1. FeNb3S6 in P6322, (10-10) surface, ending in FeNb2S4 over Nb2S4: DFT-r2SCAN work function 4.41 eV
2. B2 ScRh in Pm-3m, (100) surface, ending in half a plane of Sc over Rh: DFT-r2SCAN work function 2.62 eV
3. (110)-oriented B1 YBi surface, YBi termination above YBi: r2SCAN+rVV10 work function 3.93 eV
4. (001)-oriented intermetallic Ba2InGa3Al4 surface in P-4m2, half a plane of Ba termination above Al: DFT-r2SCAN work function 2.55 eV
5. (110)-oriented Sc5Ge2Te2 surface in Cmce, half a plane of Sc termination above Sc and Ge: DFT-r2SCAN work function 3.03 eV
6. scandium cobalt germanide (Sc3Co2Ge3) in Cmcm, (010) face, 2 Sc termination above 2 Ge: DFT-r2SCAN work function 3.41 eV
7. hafnium germanide (Hf5Ge3) in P6_3/mcm, (0001) face, Hf3Ge3 termination above 2 Hf: DFT-r2SCAN work function 4.12 eV
8. (100)-oriented intermetallic Zr6Rh7Al16 surface in Fm-3m, 4 Al termination above Zr4Rh3: DFT-r2SCAN work function 4.05 eV